DFT results

* AgBi3O4Cl2 in Amm2: HSE06 calculated energy band gap 3.1 eV
* RbIF2 in C2/m: HSE06 calculated energy band gap 4.1 eV
* Cs3In4Bi4 in I4/mmm: r²SCAN+rVV10 cell volume per atom 40 Å3/atom
* Be(CN)2 in P4_2nm: optB86b-vdW crystal density 1.32 g/cm³, signed distance to the hull of all other phases (positive above) 389 meV/atom
* Ba2(NO3)(OH)3 in P-62m: r2SCAN magnetic moment per atom 0.0 μ_B/atom
* RbAlBr4 in I4_1/a: HSE06 calculated smallest direct gap 5.33 eV
* BaGa2Se4 in Cccm: HSE06 calculated energy band gap 2.8 eV
* CaTaO3 in Cmcm: r²SCAN+rVV10 photon-energy span of the optically clear window above the lowest-lying plasmon mode 2.28 eV, width of the energy window where the principal components of Re ε differ in sign 2.20 eV, CIELAB chroma C*ab 33, L* 66, a* (+ red, − green) -7, CIE b* 32
* Mg2Pt3O8 in P6_3mc, temperature: 300: r2SCAN largest eigenvalue of κ_lat (r2SCAN, phonon BTE, T = 300 K) 22.56 W/(m·K), isotopically pure average lattice thermal conductivity at 300 K (r2SCAN, BTE) 18.00 W/(m·K), four-phonon scattering rate of heat-carrying phonons normalized to their total rate at 300 K (Boltzmann equation, r2SCAN functional) 3 %, Λ50 at 300 K (phonon BTE, r2SCAN) 94.5 nm
* CaZrN2 in R-3m: r2SCAN crystal density 4.98 g/cm³, cohesive energy of the solid 6.10 eV atom⁻¹
* Cs3LiAg2Te3 in Amm2: r²SCAN+rVV10 cell volume per atom 37 Å3/atom
* Ba3CaMoO7 in P2_1/m, gap: G0W0, wavelength: 589, thickness: 500: r²SCAN with independent particles and G0W0's gap variation of the optical absorption onset with polarisation 0.07 eV, α at λ = 589 nm 0.00 per μm, maximum theoretical power conversion efficiency (PCE) of a solar absorber layer 500 nm thick 0.1 %, ion-clamped dielectric constant within the independent-particle approximation (IPA) 4.21, Abbe number Vd 23.6
* SrB2S4 in I422: HSE06 calculated smallest direct gap 3.72 eV
* Ho5Ru2Cu3 in R-3m: r2SCAN ΔEf -0.4 eV atom⁻¹
* Hf2SnGeTe6 in Cm, gap: G0W0, wavelength: 1064, thickness: 500: r²SCAN+rVV10 with independent particles and G0W0's gap variation of the optical absorption onset with polarisation 0.33 eV, maximum theoretical power conversion efficiency (PCE) of a solar absorber layer 500 nm thick 16.9 %, ion-clamped dielectric constant within the independent-particle approximation (IPA) 13.05
* ScHfTi2N4 in P4/mmm: r2SCAN crystal density 7.41 g/cm³, signed distance to the hull of all other phases (positive above) 57 meV/atom, cohesive energy of the solid 6.83 eV atom⁻¹, DOS(EF) 0.37 per eV per atom